Calculations on ordered Hf₀.₅Zr₀.₅H₂ in P4/mmm with hybrid DFT (HSE06) (remark: doubtful: it includes the strain energy of another functional's geometry) yield a mixing enthalpy with respect to I4/mmm ZrH₂ and I4/mmm HfH₂ of -1.115 meV/atom. With LAK, we obtain for ordered Hf₀.₇₅Zr₀.₂₅H₂ in I4/mmm (remark: doubtful: it includes the strain energy of another functional's geometry) a mixing enthalpy with respect to I4/mmm ZrH₂ and I4/mmm HfH₂ of -1.731 meV/atom.